Calculated properties

Within DFT (LDA), RbKPdC2 (space group P3m1) is found to have a computed band gap of 1.46 eV.

Sc2SSeTe (space group P21/m) was studied in DFT (LDA), where its computed band gap equals 0.41 eV.

Within HSE12s, GaMoO4F (space group P4/nmm) is found to have a computed band gap of 4.97 eV.

Within r2SCAN+SOC, CuIn4P4Se (space group R3m) is found to have a computed band gap of 0.00 eV.

AlSnSeS (space group Ima2) was studied in DFT-HSE06, where its computed band gap equals 0.00 eV.

Within DFT-PBEsol, Cu3VSe3Te (space group R3m) is found to have a computed band gap of 0.66 eV.

Within PBEsol+SOC, InMnP (space group P4/nmm) is found to have a computed band gap of 0.00 eV.

Within GW (G₀W₀@HSE06), ZrAuIn (space group F-43m) is found to have a computed band gap of 0.68 eV.